Calculated properties

AgCr3O8 (space group P-1), substitutional vanadium on the chromium site (6-fold site), substitution level 1/9
functional: r2SCAN
energy of substitution: -0.80 eV

Sr2CaInN (space group P4/mmm), Hf substituting for Sr, 1 in 12
functional: PBEsol
energy of substitution: -1.19 eV

Sc2GeSe4 (space group I41/amd), substitutional lead on the germanium site, substitution level 1/4
functional: TM
remark: doubtful: it includes the strain energy of another functional's geometry
energy of substitution: -0.47 eV

Au2Pd3Sn2 (space group C2/m), Cd substituting for Au, 1 in 8
functional: HSE06
energy of substitution: -0.25 eV

TaLiNa2S4 (space group P-42m), substitutional molybdenum on the tantalum site, substitution level 1/4
functional: r2SCAN
energy of substitution: 2.42 eV

Zn8S5Se3 (space group Pmm2), Br substituting for Se (site 2 of 2), 1 in 6
functional: vdW-DF-cx
remark: doubtful: it includes the strain energy of another functional's geometry
energy of substitution: 1.34 eV

Hg2SiTe4 (space group I-4), substitutional gallium on the silicon site, substitution level 1/5
functional: LDA
remark: doubtful: it includes the strain energy of another functional's geometry
energy of substitution: -0.21 eV

Ga6PAs2Sb3 (space group P1), Sn substituting for Sb (site 3 of 3), 1 in 6
functional: PBEsol
energy of substitution: 0.50 eV

Cu3AsS4 (space group P-43m), substitutional silver on the arsenic site, substitution level 1/4
functional: PET-MAD-S 1.6 (machine-learned potential)
energy of substitution: 0.70 eV

AlZr5Sb3 (space group P63/mcm), substitutional silicon on the aluminum site, substitution level 1/4
functional: vdW-DF2
remark: doubtful: it includes the strain energy of another functional's geometry
energy of substitution: -0.34 eV

TaMoN (space group P4/nmm), Zr substituting for Mo, 1 in 8
functional: HSE06
energy of substitution: 0.85 eV

thortveitite-type yttrium pyrosilicate, substitutional bismuth on the yttrium site, substitution level 1/6
functional: r2SCAN
energy of substitution: 6.94 eV

Cr3Si-type PtTi3, substitutional lutetium on the platinum site, substitution level 1/8
functional: SCAN+rVV10
remark: doubtful: it includes the strain energy of another functional's geometry
energy of substitution: 5.08 eV

InPdPtY (space group F-43m), substitutional copper on the platinum site, substitution level 1/8
functional: PBEsol
energy of substitution: 1.31 eV

Sn3HfS2Se6 (space group P2/m), substitutional chlorine on the sulfur site, substitution level 1/4
functional: vdW-DF2
remark: doubtful: it includes the strain energy of another functional's geometry
energy of substitution: -1.21 eV

BiInK2Cl6 (space group R3), substitutional barium on the potassium site (site 2 of 2), substitution level 1/8
functional: PBEsol
remark: doubtful
energy of substitution: -0.52 eV

strontium hafnate (SrHfO3) (space group R-3c), substitutional niobium on the hafnium site, substitution level 1/6
functional: r2SCAN
remark: doubtful
energy of substitution: 3.20 eV

TiHf4C5 (space group I4/m), substitutional scandium on the titanium site, substitution level 1/4
functional: PBEsol
energy of substitution: 0.55 eV

Rh6IrSc (space group Fm-3m), substitutional lutetium on the scandium site, substitution level 1/4
functional: PBEsol
energy of substitution: 0.57 eV

hexagonal cadmium telluride, substitutional beryllium on the cadmium site, substitution level 1/18
functional: PBEsol
energy of substitution: 0.35 eV

AlGaPSb (space group Pm), substitutional zinc on the aluminum site (site 1 of 3), substitution level 1/12
functional: r2SCAN+D3(BJ)-ATM+SOC
remark: doubtful: it includes the strain energy of another functional's geometry
energy of substitution: 0.60 eV

CsCl-type ruthenium monosilicide (space group Pm-3m), substitutional silver on the ruthenium site, substitution level 1/16
functional: HSE06
energy of substitution: 4.93 eV

HgCd4S3Te2 (space group Cm), substitutional arsenic on the tellurium site (next to 2 Cd and 2 Hg), substitution level 1/6
functional: r2SCAN
remark: doubtful
energy of substitution: 1.13 eV

Mn3Al10 (space group P63/mmc), Co substituting for Al (12-fold site), 1 in 20
functional: PBEsol
energy of substitution: -0.08 eV

L12 PtFe3, substitutional silicon on the platinum site, substitution level 1/8
functional: HSE06
remark: doubtful: it includes the strain energy of another functional's geometry
energy of substitution: 1.26 eV

MoW4Ta3 (space group P4/mmm), substitutional zirconium on the tantalum site (site 2 of 2), substitution level 1/12
functional: r2SCAN
energy of substitution: 0.92 eV

2H-tantalum disulfide (space group P63/mmc), substitutional zirconium on the tantalum site, substitution level 1/8
functional: LDA
remark: doubtful: it includes the strain energy of another functional's geometry
energy of substitution: -0.46 eV

Zn5Au2Pd (space group C2/m), substitutional platinum on the palladium site, substitution level 1/4
functional: r2SCAN
energy of substitution: -0.18 eV

W4Ti4C5 (space group R3m), substitutional vanadium on the titanium site (3-fold site), substitution level 1/8
functional: PET-MAD-S 1.6 (machine-learned potential)
energy of substitution: 0.85 eV

PtZrGe (space group P63mc), substitutional gallium on the germanium site, substitution level 1/12
functional: r2SCAN
energy of substitution: -0.30 eV

Fe11Si5 (space group Pm-3m), substitutional platinum on the iron site (next to 3 Fe and 5 Si), substitution level 1/22
functional: PBEsol
energy of substitution: 0.39 eV

Ni4Pd3Co (space group C2/m), substitutional zinc on the cobalt site, substitution level 1/4
functional: HSE06
remark: doubtful: it includes the strain energy of another functional's geometry
energy of substitution: -0.91 eV